Computed values

Q: What does r2SCAN meta-GGA give for Ba₂NiN₂ (barium nickel nitride) (I4/mmm)?
A: The electron density-of-states effective mass is 0.98 m_e, the CB effective density of states at 300 K is 2.4e+19 per cm³, the CB1–CB2 separation within the CBM spin channel is 0.26 eV, the effective mass of holes is 17 m_e, the hole density-of-states effective mass is 20 m_e and the valence band effective density of states Nv at 300 K is 2.2e+21 per cm³.

Task: estimate the r2SCAN+rVV10 result for C₉H₁₀ClNO₂ (P-1).
Answer: electron density-of-states effective mass 7.6 m_e, CB effective density of states at 300 K 5.3e+20 per cm³, energy of the next conduction band above the lowest one 0.23 eV, effective mass of holes 11 m_e, hole density-of-states effective mass 8.2 m_e and valence band effective density of states Nv at 300 K 5.9e+20 per cm³

Task: estimate the r2SCAN+U result for La₃MoO₇ (lanthanum molybdenum oxide) (P2₁2₁2₁).
Answer: electron density-of-states effective mass 7.7 m_e, CB effective density of states at 300 K 5.4e+20 per cm³, CB1–CB2 separation within the CBM spin channel 0.00 eV, effective mass of holes 6.1 m_e, hole density-of-states effective mass 8.2 m_e and valence band effective density of states Nv at 300 K 5.8e+20 per cm³

Q: What does r2SCAN+rVV10 give for Na₂CeAs₂ (sodium cerium arsenide) (P-3m1)?
A: The electron density-of-states effective mass is 24 m_e, the CB effective density of states at 300 K is 3e+21 per cm³, the energy of the next conduction band above the lowest one is 0.03 eV, the effective mass of holes is 1.6 m_e, the hole density-of-states effective mass is 7.8 m_e and the valence band effective density of states Nv at 300 K is 5.5e+20 per cm³.

Task: estimate the r2SCAN meta-GGA result for Na₄Dy₃PuS₈ (sodium dysprosium plutonium sulfide) (R-3m).
Answer: electron density-of-states effective mass 9.2 m_e, CB effective density of states at 300 K 7e+20 per cm³, CB1–CB2 separation within the CBM spin channel 0.03 eV, exchange splitting between the conduction band minima of the two spin channels 0.48 eV, hole density-of-states effective mass 13 m_e and valence band effective density of states Nv at 300 K 1.2e+21 per cm³

Q: What does r2SCAN meta-GGA give for AcZnTaO5 (C2/c)?
A: The electron density-of-states effective mass is 1.3 m_e, the CB effective density of states at 300 K is 3.6e+19 per cm³, the energy of the next conduction band above the lowest one is 0.07 eV, the effective mass of holes is 1.1 m_e, the hole density-of-states effective mass is 1.3 m_e and the valence band effective density of states Nv at 300 K is 3.9e+19 per cm³.

Task: estimate the r2SCAN meta-GGA result for BaCaMnS₃ (barium calcium manganese sulfide) (Pnma).
Answer: electron density-of-states effective mass 0.74 m_e, CB effective density of states at 300 K 1.6e+19 per cm³, CB1–CB2 separation within the CBM spin channel 0.04 eV, effective mass of holes 4.9 m_e, hole density-of-states effective mass 4.7 m_e and valence band effective density of states Nv at 300 K 2.6e+20 per cm³

Q: What does r2SCAN+rVV10 give for Cs3YSb2 (Ibam)?
A: The electron density-of-states effective mass is 0.52 m_e, the CB effective density of states at 300 K is 9.4e+18 per cm³, the energy of the next conduction band above the lowest one is 0.26 eV, the effective mass of holes is 0.74 m_e, the hole density-of-states effective mass is 1.1 m_e and the valence band effective density of states Nv at 300 K is 2.9e+19 per cm³.

Task: estimate the r2SCAN+rVV10 result for TaP2NCl12 (C2/c).
Answer: electron density-of-states effective mass 3.4 m_e, CB effective density of states at 300 K 1.6e+20 per cm³, energy of the next conduction band above the lowest one 0.00 eV, effective mass of holes 14 m_e, hole density-of-states effective mass 13 m_e and valence band effective density of states Nv at 300 K 1.2e+21 per cm³

Q: What does r2SCAN+U+rVV10 give for Cr₃TeI₇ (P3m1)?
A: The electron density-of-states effective mass is 1.3 m_e, the CB effective density of states at 300 K is 3.7e+19 per cm³, the CB1–CB2 separation within the CBM spin channel is 0.03 eV, the exchange splitting between the conduction band minima of the two spin channels is 1.72 eV, the effective mass of holes is 1.2 m_e and the hole density-of-states effective mass is 1.5 m_e.

Q: What does r2SCAN meta-GGA give for Gd3AlCrS7 (P1)?
A: The electron density-of-states effective mass is 6.2 m_e, the CB effective density of states at 300 K is 3.9e+20 per cm³, the CB1–CB2 separation within the CBM spin channel is 0.17 eV, the exchange splitting between the conduction band minima of the two spin channels is 0.01 eV, the effective mass of holes is 3.4 m_e and the hole density-of-states effective mass is 2.7 m_e.

Task: estimate the r2SCAN+rVV10 result for Sr₂InSbTe₅ (Cmc2₁).
Answer: electron density-of-states effective mass 0.25 m_e, CB effective density of states at 300 K 3.2e+18 per cm³, energy of the next conduction band above the lowest one 0.25 eV, effective mass of holes 0.38 m_e, hole density-of-states effective mass 0.90 m_e and valence band effective density of states Nv at 300 K 2.1e+19 per cm³

Task: estimate the r2SCAN meta-GGA result for Sr₂Pb₂ErCu₃O₈ (P4/mmm).
Answer: electron density-of-states effective mass 1.6 m_e, CB effective density of states at 300 K 4.9e+19 per cm³, CB1–CB2 separation within the CBM spin channel 0.00 eV, effective mass of holes 0.58 m_e, hole density-of-states effective mass 2.7 m_e and valence band effective density of states Nv at 300 K 1.1e+20 per cm³

Task: estimate the r2SCAN+rVV10 result for C₁₄H₁₇N₃O₄S (P-1).
Answer: electron density-of-states effective mass 12 m_e, CB effective density of states at 300 K 1.1e+21 per cm³, energy of the next conduction band above the lowest one 0.03 eV, effective mass of holes 7.2 m_e, hole density-of-states effective mass 7.4 m_e and valence band effective density of states Nv at 300 K 5e+20 per cm³

Q: What does r2SCAN meta-GGA give for TlInCr₂O₈ (thallium indium chromium oxide) (P-3m1)?
A: The electron density-of-states effective mass is 12 m_e, the CB effective density of states at 300 K is 1e+21 per cm³, the energy of the next conduction band above the lowest one is 0.00 eV, the effective mass of holes is 3.6 m_e, the hole density-of-states effective mass is 11 m_e and the valence band effective density of states Nv at 300 K is 8.6e+20 per cm³.

Q: What does r2SCAN+U+rVV10 give for Li₂MnI₄ (lithium manganese iodide) (I-42m)?
A: The electron density-of-states effective mass is 24 m_e, the CB effective density of states at 300 K is 2.9e+21 per cm³, the CB1–CB2 separation within the CBM spin channel is 0.00 eV, the effective mass of holes is 1.9 m_e, the hole density-of-states effective mass is 1.7 m_e and the valence band effective density of states Nv at 300 K is 5.7e+19 per cm³.